Computed values

With HSE06 on r²SCAN geometries, we obtain for a Ga atom (bonded to 5 O; 3.17 Å from the defect) at an O vacancy holding one H (charge -1; as H on metal; the missing O was bonded to 1 In and 2 Ga; nearest metals Ga at 1.6 Å, In at 1.7 Å, Ga at 2.2 Å, Ga at 3.3 Å and In at 3.4 Å) in amorphous InGaO_x (In/Ga = 1/5) (remark: such values missed their lab check; a learned potential made the glass; metals trap two of the electrons, and in HSE06 such forms are almost never as stable as charge +1; includes a lasting rearrangement of the glass) a ⁷¹Ga quadrupolar coupling constant C_Q of 10.1 MHz.
Calculations on a Ga atom (bonded to 4 O at 1.83 to 1.92 Å) in amorphous Ga-Zn oxide (Ga:Zn = 1:2) (defect-free, quenched sample 3) with r²SCAN with semicore states (remark: such values missed their lab check; a learned potential made the glass) yield a ⁷¹Ga quadrupolar coupling constant C_Q of 12.5 MHz.
Calculations on a Ga atom (bonded to 4 O; 2.64 Å from the defect) at interstitial H (charge -1; as a hydroxyl; nearest metals Ga at 2.4 Å, Ga at 2.6 Å, Zn at 2.7 Å, Ga at 3.0 Å and Ga at 3.2 Å) in amorphous GaZnO_x (Ga/Zn = 5/1) with r²SCAN (remark: such values missed their lab check; a learned potential made the glass; metals trap two of the electrons; includes a lasting rearrangement of the glass; the sign means little, as η is near 1) yield a ⁷¹Ga quadrupolar coupling constant C_Q of -11.5 MHz and a ηQ of 0.98.
Calculations on a Ga atom (bonded to 4 O; 3.65 Å from the defect) at an O vacancy (charge 0; the missing O was bonded to 1 In, 1 Ga and 1 Zn; nearest metals Ga at 1.6 Å, Zn at 1.8 Å, In at 2.5 Å, Zn at 3.2 Å and Ga at 3.3 Å) in In-Ga-Zn oxide (amorphous, 1:2:1 metal atomic ratio) with LAK on r²SCAN geometries (remark: such values missed their lab check; a learned potential made the glass) yield a ⁷¹Ga quadrupolar coupling constant C_Q of -22.6 MHz.
Calculations on a Ga atom (bonded to 4 O; 3.51 Å from the defect) at interstitial H (charge -1; as a hydroxyl; nearest metals Zn at 2.3 Å, Zn at 2.4 Å, Ga at 2.5 Å, Ga at 2.6 Å and Zn at 2.7 Å) in In-Ga-Zn oxide (amorphous, 2:3:1 metal atomic ratio) with r²SCAN (remark: such values missed their lab check; a learned potential made the glass; metals trap two of the electrons, and in HSE06 such forms are almost never as stable as charge +1) yield a ⁷¹Ga quadrupolar coupling constant C_Q of -15.1 MHz and a ηQ of 0.54.
Calculations on a Ga atom (bonded to 4 O; 3.40 Å from the defect) at an O vacancy holding one H (charge -1; as H on metal; the missing O was bonded to 2 In, 1 Ga and 1 Zn; nearest metals In at 1.7 Å, Ga at 1.8 Å, Zn at 2.3 Å, In at 2.5 Å and Zn at 3.8 Å) in In-Ga-Zn oxide (amorphous, 4:1:1 metal atomic ratio) with LAK on r²SCAN geometries (remark: such values missed their lab check; a learned potential made the glass; metals trap two of the electrons, and in HSE06 such forms are almost never as stable as charge +1) yield a ⁷¹Ga quadrupolar coupling constant C_Q of 19.1 MHz.
With r²SCAN, we obtain for a Ga atom (bonded to 4 O; 3.88 Å from the defect) at an O vacancy with one H 3.7 Å away (charge -1; as H on metal; the missing O was bonded to 1 In and 2 Ga; the metals nearest to the vacant site are In at 1.5 Å, In at 2.0 Å, In at 2.4 Å, In at 3.3 Å and Ga at 3.3 Å) in amorphous InGaO_x (In/Ga = 1/1) (remark: such values missed their lab check; a learned potential made the glass; it may ionize in a larger cell; metals trap two of the electrons, and in HSE06 such forms are almost never as stable as charge +1) a ⁷¹Ga quadrupolar coupling constant C_Q of 25.8 MHz and a ηQ of 0.43.
With LAK on r²SCAN geometries, we obtain for a Ga atom (bonded to 5 O; 3.49 Å from the defect) at an O vacancy holding two H (charge +2; as one H on metal and a hydroxyl; the missing O was bonded to 2 Ga and 1 Zn; nearest metals Ga at 1.5 Å, Zn at 2.4 Å, Ga at 2.5 Å, Zn at 3.1 Å and Zn at 3.3 Å) in amorphous GaZnO_x (Ga/Zn = 1/1) (remark: such values missed their lab check; a learned potential made the glass) a ⁷¹Ga quadrupolar coupling constant C_Q of 8.1 MHz.
With LAK on r²SCAN geometries, we obtain for a Ga atom (bonded to 5 O at 1.86 to 1.99 Å) in amorphous InGaO_x (In/Ga = 2/1) (defect-free, quenched sample 4) (remark: such values missed their lab check; a learned potential made the glass) a ⁷¹Ga quadrupolar coupling constant C_Q of 10.1 MHz.
With r²SCAN, we obtain for a Ga atom (bonded to 4 O; 3.25 Å from the defect) (the 2nd highest in coupling of 3 such) at interstitial H (charge -1; as a hydroxyl; nearest metals Ga at 2.4 Å, Zn at 2.4 Å, In at 2.7 Å, Ga at 3.0 Å and Ga at 3.0 Å) in amorphous In-Ga-Zn oxide (In:Ga:Zn = 1:3:2) (remark: such values missed their lab check; a learned potential made the glass; metals trap two of the electrons, and in HSE06 such forms are almost never as stable as charge +1) a ⁷¹Ga quadrupolar coupling constant C_Q of 14.5 MHz and a ηQ of 0.39.
Calculations on a Ga atom (bonded to 4 O; 3.15 Å from the defect) at an O vacancy (charge +2; the missing O was bonded to 2 In and 2 Zn; nearest metals Zn at 1.8 Å, Zn at 2.0 Å, In at 2.4 Å, In at 2.4 Å and Ga at 3.1 Å) in In-Ga-Zn oxide (amorphous, 5:1:3 metal atomic ratio) with HSE06 on r²SCAN geometries (remark: such values missed their lab check; a learned potential made the glass; includes a lasting rearrangement of the glass) yield a ⁷¹Ga quadrupolar coupling constant C_Q of 22.1 MHz.
With r²SCAN, we obtain for a Ga atom (bonded to 5 O; 3.58 Å from the defect) at interstitial H (charge -1; as H on metal; nearest metals In at 1.8 Å, Ga at 2.0 Å, Zn at 2.0 Å, Ga at 2.8 Å and Ga at 3.1 Å) in In-Ga-Zn oxide (amorphous, 3:2:1 metal atomic ratio) (remark: such values missed their lab check; a learned potential made the glass; usually not the lowest form at this charge) a ⁷¹Ga quadrupolar coupling constant C_Q of 21.9 MHz and a ηQ of 0.38.
With HSE06 on r²SCAN geometries, we obtain for a Ga atom (with a share of the trapped electrons; neighbours O at 1.89, 1.94 and 2.01 Å; nearest metal Zn at 2.47 Å; 1.8 Å from the defect) at an O vacancy holding one H (charge -1; as H on metal; the missing O was bonded to 1 In, 1 Ga and 1 Zn; nearest metals Zn at 1.5 Å, Ga at 1.8 Å, In at 2.0 Å, Ga at 2.7 Å and Zn at 3.5 Å) in In-Ga-Zn oxide (amorphous, 2:1:1 metal atomic ratio) (remark: such values missed their lab check; a learned potential made the glass; the structure isn't a minimum in HSE06; it may ionize in a larger cell; metals trap two of the electrons, and in HSE06 such forms are almost never as stable as charge +1) a ⁷¹Ga quadrupolar coupling constant C_Q of -26.2 MHz and a ηQ of 0.30.
With r²SCAN, we obtain for a Ga atom (bonded to 4 O; 3.88 Å from the defect) at an O vacancy (charge 0; the missing O was bonded to 1 In and 2 Ga; nearest metals Ga at 1.2 Å, In at 2.2 Å, Ga at 2.6 Å, Ga at 2.8 Å and Ga at 3.5 Å) in amorphous InGaO_x (In/Ga = 1/2) (remark: such values missed their lab check; a learned potential made the glass) a ⁷¹Ga quadrupolar coupling constant C_Q of 19.7 MHz and a ηQ of 0.71.
With HSE06 on r²SCAN geometries, we obtain for a Ga atom (bonded to 5 O; 2.74 Å from the defect) at interstitial H (charge -1; as a hydroxyl; nearest metals Ga at 2.3 Å, Ga at 2.5 Å, Ga at 2.5 Å, Ga at 2.6 Å and Ga at 2.7 Å) in In-Ga-Zn oxide (amorphous, 1:4:1 metal atomic ratio) (remark: such values missed their lab check; a learned potential made the glass; it may ionize in a larger cell; metals trap two of the electrons, and in HSE06 such forms are almost never as stable as charge +1) a ⁷¹Ga quadrupolar coupling constant C_Q of -12.6 MHz.
Calculations on a Ga atom (bonded to 4 O; 3.51 Å from the defect) at an O vacancy (charge +2; the missing O was bonded to 4 In; nearest metals In at 2.3 Å, In at 2.4 Å, In at 2.5 Å, In at 2.6 Å and Ga at 3.5 Å) in amorphous In-Ga-Zn oxide (In:Ga:Zn = 3:1:2) with HSE06 on r²SCAN geometries (remark: such values missed their lab check; a learned potential made the glass; the sign means little, as η is near 1) yield a ⁷¹Ga quadrupolar coupling constant C_Q of -15.7 MHz.